Simulation summary

## O vacancy with added F near the amorphous HfO2/amorphous InGaZnO4 interface, 5.7 Å into the amorphous HfO2 from interface 1
r2SCAN meta-GGA results
remark: one site in one model; a lower structure may be missing; not checked against measurements
Eb (positive if bound) vs. interstitial F 5.5 Å into amorphous HfO2, EF at the valence band maximum of amorphous InGaZnO4: 1.23 eV
F binding energy relative to interstitial F 5.5 Å into a-HfO2, positive if bound, EF at midgap of a-InGaZnO4: 1.23 eV